{"compound": "LiMnBr3", "space_group": "R3c", "method": "r2SCAN+U+rVV10", "ρ_calc [g/cm^3]": 4.17, "energy relative to competing phases [meV per atom]": 28}
{"compound": "Sr3WN3", "space_group": "P6_3/m", "method": "DFT-PBEsol", "ρ_calc [g/cm^3]": 5.73, "N(EF) [per eV per atom]": 0.19}
{"compound": "RbPaSe3", "space_group": "R-3m", "method": "DFT-PBEsol", "ρ_calc [g/cm^3]": 5.36}
{"compound": "Al3BO6", "space_group": "P31m", "method": "DFT (r2SCAN)", "ρ_calc [g/cm^3]": 3.37, "energy relative to competing phases [meV per atom]": 202, "cohesive energy [eV atom⁻¹]": 6.34}
{"compound": "rhombohedral KNbO3", "space_group": "R3m", "method": "DFT (r2SCAN)", "ρ_calc [g/cm^3]": 4.60, "cohesive energy [eV atom⁻¹]": 5.92, "expt.": "KNbO3 (orthorhombic, Amm2): density 4.621 g/cm³ (single crystal)"}
{"compound": "NbOCl2", "space_group": "P2_1/c", "method": "r2SCAN+rVV10", "ρ_calc [g/cm^3]": 3.71, "energy relative to competing phases [meV per atom]": -36, "cohesive energy [eV atom⁻¹]": 5.19}
{"compound": "BiSc4O4Br", "space_group": "Imma", "method": "DFT (r2SCAN)", "ρ_calc [g/cm^3]": 5.43, "energy relative to competing phases [meV per atom]": 76, "cohesive energy [eV atom⁻¹]": 6.05}
{"compound": "TiVO4", "space_group": "Imm2", "method": "r2SCAN+rVV10", "ρ_calc [g/cm^3]": 4.07, "energy relative to competing phases [meV per atom]": 50, "cohesive energy [eV atom⁻¹]": 6.52, "N(EF) [per eV per atom]": 0.17}
{"compound": "Ba3Mn2Ni4P6", "space_group": "I4/mmm", "method": "DFT (r2SCAN)", "ρ_calc [g/cm^3]": 5.40, "energy relative to competing phases [meV per atom]": 6, "cohesive energy [eV atom⁻¹]": 4.37, "N(EF) [per eV per atom]": 0.48}
{"compound": "USbS", "space_group": "P4/nmm", "method": "DFT (r2SCAN)", "ρ_calc [g/cm^3]": 8.77, "energy relative to competing phases [meV per atom]": -49, "cohesive energy [eV atom⁻¹]": 4.96, "N(EF) [per eV per atom]": 0.50}
{"compound": "Li2RuH8", "space_group": "Cm", "method": "r2SCAN+rVV10", "ρ_calc [g/cm^3]": 2.34, "cohesive energy [eV atom⁻¹]": 2.83}
{"compound": "NaNbO3", "space_group": "Pnma", "method": "DFT (r2SCAN)", "ρ_calc [g/cm^3]": 4.65, "cohesive energy [eV atom⁻¹]": 5.94, "expt.": "NaNbO3 (orthorhombic, Pbcm): density 4.55 g/cm³"}
{"compound": "NbSiSeBr7", "space_group": "C2", "method": "r2SCAN+D4", "ρ_calc [g/cm^3]": 3.98, "energy relative to competing phases [meV per atom]": 31}
{"compound": "La2U2O9", "space_group": "P-3m1", "method": "DFT (r2SCAN)", "ρ_calc [g/cm^3]": 8.22, "cohesive energy [eV atom⁻¹]": 6.92}
{"compound": "TlF", "space_group": "Pbcm", "method": "r2SCAN+rVV10", "ρ_calc [g/cm^3]": 9.07, "energy relative to competing phases [meV per atom]": -239, "cohesive energy [eV atom⁻¹]": 3.51, "expt.": "density 8.23 g/cm³ (277 K), cohesive energy 582 kJ/mol (heats of formation)"}
{"compound": "ScBe", "space_group": "Pm-3m", "method": "DFT (r2SCAN)", "ρ_calc [g/cm^3]": 2.80, "energy relative to competing phases [meV per atom]": 66, "cohesive energy [eV atom⁻¹]": 3.97, "N(EF) [per eV per atom]": 0.69}
{"compound": "CuCo3S4", "space_group": "I-42m", "method": "DFT (r2SCAN)", "ρ_calc [g/cm^3]": 4.41, "energy relative to competing phases [meV per atom]": 26, "cohesive energy [eV atom⁻¹]": 4.19, "N(EF) [per eV per atom]": 0.43}
{"compound": "MgTiH4", "space_group": "P4/mmm", "method": "DFT (r2SCAN)", "ρ_calc [g/cm^3]": 2.64, "cohesive energy [eV atom⁻¹]": 2.98, "N(EF) [per eV per atom]": 0.008}
{"compound": "Na2Sn(C2O4)2", "space_group": "C2/c", "method": "DFT (r2SCAN)", "ρ_calc [g/cm^3]": 3.01, "energy relative to competing phases [meV per atom]": 83, "cohesive energy [eV atom⁻¹]": 5.36}
{"compound": "KCaAs", "space_group": "F-43m", "method": "r2SCAN+rVV10", "ρ_calc [g/cm^3]": 2.63, "energy relative to competing phases [meV per atom]": 170, "cohesive energy [eV atom⁻¹]": 2.93}
{"compound": "NaYSiSe4", "space_group": "P21", "method": "r2SCAN+rVV10", "ρ_calc [g/cm^3]": 4.30, "energy relative to competing phases [meV per atom]": 15, "cohesive energy [eV atom⁻¹]": 4.36}
{"compound": "V2ReN2", "space_group": "I4/mmm", "method": "DFT (r2SCAN)", "ρ_calc [g/cm^3]": 10.69, "energy relative to competing phases [meV per atom]": 156, "cohesive energy [eV atom⁻¹]": 6.22, "N(EF) [per eV per atom]": 0.42}
{"compound": "Ca2TiReO6", "space_group": "P21/c", "method": "DFT (r2SCAN)", "ρ_calc [g/cm^3]": 5.96}
{"compound": "Mn2CrTe3", "space_group": "P6322", "method": "r2SCAN+rVV10", "ρ_calc [g/cm^3]": 6.34, "cohesive energy [eV atom⁻¹]": 3.50, "N(EF) [per eV per atom]": 0.23}
{"compound": "CuCrP2Se6", "space_group": "R3", "method": "DFT-PBE", "ρ_calc [g/cm^3]": 4.05, "energy relative to competing phases [meV per atom]": -9, "cohesive energy [eV atom⁻¹]": 3.27}
{"compound": "KU2Se6", "space_group": "Immm", "method": "DFT (r2SCAN)", "ρ_calc [g/cm^3]": 6.57, "energy relative to competing phases [meV per atom]": -11, "cohesive energy [eV atom⁻¹]": 4.39, "N(EF) [per eV per atom]": 0.11}
{"compound": "CoO2", "space_group": "Pnnm", "method": "DFT (r2SCAN)", "ρ_calc [g/cm^3]": 5.96, "energy relative to competing phases [meV per atom]": -11, "cohesive energy [eV atom⁻¹]": 4.59, "N(EF) [per eV per atom]": 0.14}
{"compound": "PdCl2", "space_group": "C2/m", "method": "r2SCAN+rVV10", "ρ_calc [g/cm^3]": 4.34, "energy relative to competing phases [meV per atom]": 40, "cohesive energy [eV atom⁻¹]": 3.03, "expt.": "PdCl2 (phase not stated): density 4 g/cm³ (291 K), cohesive energy 2.83 eV per atom (heats of formation)"}
{"compound": "K2La2MnTe5", "space_group": "Cm", "method": "DFT (r2SCAN)", "ρ_calc [g/cm^3]": 4.68, "energy relative to competing phases [meV per atom]": 41, "cohesive energy [eV atom⁻¹]": 3.90}
{"compound": "Sc2MgAs2", "space_group": "P4/mbm", "method": "DFT (r2SCAN)", "ρ_calc [g/cm^3]": 4.52, "cohesive energy [eV atom⁻¹]": 4.24, "N(EF) [per eV per atom]": 0.138}
{"compound": "Ba2ThSe6", "space_group": "I4_1/amd", "system": "spin polarisation off", "method": "r2SCAN+rVV10", "ρ_calc [g/cm^3]": 6.09, "cohesive energy [eV atom⁻¹]": 4.80}
{"compound": "KMgAlF6", "space_group": "P4mm", "method": "DFT (r2SCAN)", "ρ_calc [g/cm^3]": 2.87, "energy relative to competing phases [meV per atom]": 47, "cohesive energy [eV atom⁻¹]": 4.94}